Calculated properties

[HSE06+D3(BJ)] octafluoronaphthalene (C10F8): calculated direct gap Eg,dir = 4.073 eV
[r²SCAN] Zr5GaGe2 (I4/mcm): mean density of states in a window of roughly ±0.4 eV centred on EF = 0.813 states/eV per atom
[GW (G0W0@PBE)] ZrGeO4 (Cmmm): calculated direct gap Eg,dir = 2.838 eV
[PET-OMat-S (machine-learned potential)] Sc3Fe2Ru6Ni (R-3m): formation energy from the elements = -0.16 eV/atom
[LDA+U] BaSnTi2O6 (Cm): electron effective mass = 0.98 m_e
[PET-OMat-S (machine-learned potential)] Ti2Ir3CuSi4 (P-4m2), at the lattice parameters of Zr2Ir3CuSi4: Hill shear modulus = 21.30 GPa, Hill-averaged Young's modulus = 61.00 GPa, elastic stiffness constant C11 = 162.8 GPa, elastic stiffness constant C12 = 124.8 GPa, elastic stiffness constant C13 = 153.1 GPa, elastic stiffness constant C33 = 214.7 GPa
[PBEsol] A15 Ta3Au (Pm-3n): a = 5.176 Å, density ρ = 17.71 g/cm³, average nearest-neighbor distance ⟨dNN⟩ = 2.665 Å [experiment: a = 5.224 Å (A15)]
[PET-OMat-S (machine-learned potential)] Co2PdPt2 (C2/m): average volume per atom = 13.8 Å3/atom